Calculations on the Hᵢ–Oᵢ complex in quartz (silicon(IV) oxide) (P3₂21, no. 154) (charge +1, C1 symmetry, local vibrational mode: the 2nd highest of 3, a bend or wag of H across its bond to O) with HSE06 at r2SCAN's lattice yield a harmonic vibrational frequency of 1551 cm^-1.
With r2SCAN+rVV10, we obtain for the band of the Ge-H stretch of GeH2 bonded to two Si (the higher in wavenumber of 2 such; one mode per cell) at the reacting site before the step H* + H* → H2(g) (with one atom from each of two neighbouring top atoms that aren't dimerised (SiH-H and GeH-H); each site atom also has an outer H) on H-covered Si(001)-2×1 (2.4 nm² cell) a harmonic frequency of 2122 cm^-1, an anharmonic frequency (Morse estimate) of 2044 cm^-1 and a harmonic frequency of the deuterated isotopologue (D replacing H) of 1512 cm^-1.
With GGA-PBEsol, we obtain for the band of the bend of NH bonded to two Si (mixed with the antisymmetric Si-N stretch of NH bonded to two Si; the higher in wavenumber of 2 such; one mode per cell) at the reacting site after the step N-H* + MoF6 → N-MoF5* + HF on (0001)-oriented β-Si₃N₄ with 6.0 NH₂ and 6.0 NH surface species per nm² (1.5 nm² cell) (remark: such values missed their lab check in r2SCAN+rVV10; the product may have lower forms) a harmonic frequency of 1141 cm^-1.
With GGA-PBEsol, we obtain for the band of the bend of GeH bonded to three Ge (2 modes per cell) at the reacting site before the step Ge-H* + HfCl4 → Ge-Cl* + HfHCl3 on H-saturated Ge(100)-2×1 (two H per dimer, one on each Ge) (1.3 nm² cell) a mean harmonic wavenumber weighted by IR intensity of 527 cm^-1.
With HSE06 at r2SCAN's lattice, we obtain for the Zr_Hf–Hᵢ complex in monoclinic hafnium(IV) oxide (charge +1, C1 symmetry, local vibrational mode: the 2nd highest of 2, a bend or wag of H across its bond to O) a harmonic vibrational frequency of 983 cm^-1.
With GGA-PBEsol, we obtain for the band of the bend of SiH bonded to two C and Si (the lower in wavenumber of 2 such; one mode per cell) at the reacting site before the step CH3(g) + H* → CH4(g) (at a surface Si atom) on H-covered 3C-SiC(001)-2×1 (1.5 nm² cell) (remark: less sure, as it couples to atoms that were held) a harmonic frequency of 616 cm^-1.